When Ba2Ca4AlPb [P-1] is calculated with DFT-r2SCAN, the avg. distance from Pb to its 9 NNs is 3.512 Å.